First-principles data

PBEsol+D3(BJ) predicts that SnSeS (Pc, no. 7) (2/2 SL) has a mean electron mass of 0.30 m_e.
GGA-PBEsol predicts that bismuth tantalum niobium oxide (Bi$_2$TaNbO$_8$) (P$\bar{1}$, no. 2) (2/2 SL) (remark: doubtful) has a mean electron mass of 1.50 m_e.
GGA-PBEsol predicts that ZrSnS4 (I-4) has a mean electron mass of 0.67 m_e.
HSE06 predicts that Cs2TeSeS4 (P1) has a mean electron mass of 0.82 m_e.
r²SCAN gives strontium magnesium selenide (Sr$_3$MgSe$_4$) (P4/mmm, no. 123) (remark: doubtful: the result may have an error that comes from the set-up or the analysis) a mean electron mass of 0.31 m_e.
r²SCAN predicts that strontium zirconium nitride (SrZrN$_2$) (R$\bar{3}$m, no. 166) has a mean electron mass of 0.27 m_e.
r²SCAN predicts that Mg$_2$GeSiN$_4$ (I$\bar{4}$, no. 82) has a mean electron mass of 0.40 m_e.
r2SCAN+D3(BJ) predicts that ordered ZnSe$_{0.5}$S$_{0.5}$ (P$\bar{4}$m2, no. 115) (2/2 SL) has a mean electron mass of 0.16 m_e.
GGA-PBEsol gives PbSn$_2$S$_2$Se (Cmc2$_1$, no. 36) a mean electron mass of 0.22 m_e.
GGA-PBEsol gives Tl$_2$K$_2$SeS (Pmc2$_1$, no. 26) (1/1 SL) a mean electron mass of 0.55 m_e.
WC predicts that ScSF (P4/nmm, no. 129) has a mean electron mass of 0.47 m_e.
GGA-PBEsol predicts that MgCdZnHgSe$_4$ (Pmm2, no. 25) (1/1 SL) has a mean electron mass of 0.06 m_e.